According to OFR2, Cd substituting for Au (5-fold site) in Ba2Au3CuAs4 (C222) (1 in 9) has an electronic density of states near the Fermi level (within about 0.4 eV) of 0.361 states/eV per atom.

According to MVS, Co at the Mn position (next to 2 Fe and 6 Mn) in Mn3Fe4 (Fmm2) (16.7% Co-doped) (remark: doubtful: the cells may be in different spin or electronic states, so their differences needn't come from the stated change) has an electronic density of states near the Fermi level (within about 0.4 eV) of 0.853 states/eV per atom, a spin polarization near the Fermi level of -30.84 %, a cell spin magnetic moment of 39.05 μ_B and a highest spin moment of any atom of 3.301 μ_B.

At the TPSS level, Mo at the Si position (12-fold site) in C49-TiSi2 (25% Mo-doped) shows an electronic density of states near the Fermi level (within about 0.4 eV) of 0.508 states/eV per atom.

According to r2SCAN, BaIrAl4 (Pmma) has an electronic density of states near the Fermi level (within about 0.4 eV) of 0.326 states/eV per atom.

According to PBEsol, ordered PdIn0.5Ga0.5 (P4/mmm) has an electronic density of states near the Fermi level (within about 0.4 eV) of 0.342 states/eV per atom.

According to AM05, Ni at the Ta position in Ta2Si (I4/mcm) (1-in-16 replacement) has an electronic density of states near the Fermi level (within about 0.4 eV) of 0.580 states/eV per atom.

According to r2SCAN, a neutral Zr-on-Ni antisite in Zr4NiCu (I422) (24-atom supercell) has an electronic density of states near the Fermi level (within about 0.4 eV) of 1.140 states/eV per atom.

At the WC level, a neutral Hf-site vacancy (site 2 of 2) in Hf2TaAlC3 (R3m) (28-atom supercell) shows an electronic density of states near the Fermi level (within about 0.4 eV) of 0.418 states/eV per atom.